DFT results

r2SCAN+rVV10 run on one S atom on free-standing monolayer 1H-WSe2 with two Se vacancies, one in each face and as close as they can be, where it lands finished: highest harmonic wavenumber of the guest with the sheet frozen = 379 1/cm, wavenumber of the guest's 2nd highest vibration in the harmonic approximation (sheet immobilised) = 340 1/cm, 3rd largest harmonic wavenumber from the guest-only partial Hessian (sheet fixed) = 329 1/cm
r2SCAN+rVV10 run on one S atom on free-standing graphene with a six-carbon vacancy (one hexagon) functionalized with 6 F atoms, one per rim carbon, at the point of landing finished: highest harmonic wavenumber of the guest with the sheet frozen = 404 1/cm, wavenumber of the guest's 2nd highest vibration in the harmonic approximation (sheet immobilised) = 239 1/cm, 3rd largest harmonic wavenumber from the guest-only partial Hessian (sheet fixed) = 206 1/cm